First-principles data

CaPbP2O8 (space group C2/c, No. 15)
functional: DFT (r2SCAN)
computed bandgap: 1.97 eV

Hf2Zr6ON (space group Fm-3m), -0.5% uniaxial strain along [110]
functional: DFT (r2SCAN)
cell volume per atom: 18.7 Å³/atom

TiS (space group I41md, No. 109)
functional: PBEsol+DMFT
maximum dynamically screened moment of a d shell in the paramagnetic state: 0.000 Bohr magnetons
maximum instantaneous local moment of a d shell: 1.584 Bohr magnetons

Ga5Al2N5Sb2 (space group R3m)
functional: DFT (PBEsol)
computed bandgap: 0.00 eV

La2PbI2 (space group R-3m, No. 166), -1% biaxial strain in the (001) plane
functional: PET-OMat-S+D3(BJ) (machine-learned potential)
E_strain: 0.775 meV atom⁻¹
average in-plane stress (tensile positive): -0.321 GPa

DyCu2Pb2 (space group I4/mmm)
functional: PET-OMat-S (machine-learned potential)
ΔE_f: -0.01 eV atom⁻¹

Ag2HfSeO6 (space group Fm-3m)
functional: hybrid DFT (HSE06)
computed lowest direct band-gap energy E_dir: 3.287 eV

IrSnTe (space group P21/c)
functional: DFT (PBEsol)
remark: doubtful
electron effective mass: 0.42 mₑ

Ca2ZrO4 (space group I4/mmm, No. 139), on the lattice of Ca2MoO4
functional: hybrid DFT (HSE06)
computed lowest direct band-gap energy E_dir: 5.401 eV

Zr3Pd5 (space group P4/mmm, No. 123), +2.25% uniaxial strain along [110]
functional: DFT (PBEsol)
cell volume per atom: 17.3 Å³/atom

WSeTe (space group P-1, No. 2), P-1 order
functional: r²SCAN+D3(BJ)
remark: doubtful: the average over energy may be far from the value at the Fermi level itself, and can even change the other way
electronic DOS in a window of about ±0.4 eV centered on the Fermi energy: 0.223 states/eV per atom

Sr2MnNbO6 (space group Fm-3m, No. 225)
functional: LAK
net magnetization: 0.40 μB/atom

CsInBiH (space group P3m1), -1% biaxial strain in the (0001) plane
functional: sX-LDA
remark: doubtful
computed lowest direct band-gap energy E_dir: 0.178 eV

La3YAl2O9 (space group P3m1, No. 156)
functional: hybrid DFT (HSE06)
electron effective mass: 0.58 mₑ

FeIn3 (space group P42/mnm, No. 136)
functional: DFT (PBEsol)
computed bandgap: 0.16 eV

Mg3MnO4 (space group Pmmm), +0.8% biaxial strain in the (010) plane
functional: DFT (r2SCAN)
highest spin magnetic moment among all atomic sites: 4.286 Bohr magnetons
orbital contribution to the magnetic moment of the most magnetic element: 0.002 Bohr magnetons
E_strain: 1.145 meV atom⁻¹
average in-plane stress (tensile positive): 2.315 GPa

NpAsS (space group P4/nmm)
functional: WC
computed bandgap: 0.00 eV

Hf7AlC2N2 (space group Pmm2, No. 25), at 12 GPa
functional: DFT (r2SCAN)
cell volume per atom: 14.4 Å³/atom

Hf2CS (space group P63/mmc), on the lattice of Hf2CSe
functional: DFT (r2SCAN)
electronic DOS in a window of about ±0.2 eV centered on the Fermi energy: 0.178 states/eV per atom
Hill shear modulus: 110.0 GPa
aggregate Young's modulus Y (VRH): 260.1 GPa
stiffness matrix element C11: 281.5 GPa
stiffness matrix element C12: 56.03 GPa
stiffness matrix element C13: 65.91 GPa

Mo5W4Al (space group P4/mmm, No. 123), on the lattice of Ta5W4Al
functional: PBEsol+DMFT
computed bandgap: 0.00 eV

Au2GaTe3 (space group Cc, No. 9)
functional: hybrid DFT (HSE06)
electronic DOS in a window of about ±0.4 eV centered on the Fermi energy: 0.327 states/eV per atom

Zr3NO (space group R-3, No. 148), +3.38% shear strain between [1-100] and [0001]
functional: DFT (LDA)
electronic DOS in a window of about ±0.2 eV centered on the Fermi energy: 0.492 states/eV per atom

MnRh2In (space group P4/mmm, No. 123), -1% biaxial strain in the (001) plane
functional: DFT (r2SCAN)
electronic DOS in a window of about ±0.2 eV centered on the Fermi energy: 0.411 states/eV per atom
Fermi velocity averaged over the Fermi surface: 4.247 10⁵ m/s
spin polarization around the Fermi energy: 44.30 %
highest spin magnetic moment among all atomic sites: 4.014 Bohr magnetons
E_strain: 2.315 meV atom⁻¹
average in-plane stress (tensile positive): -2.416 GPa

Ca2CrO3I (space group P4/nmm, No. 129), on the lattice of Ca2CrO3Br
functional: DFT (LDA)
highest spin magnetic moment among all atomic sites: 2.198 Bohr magnetons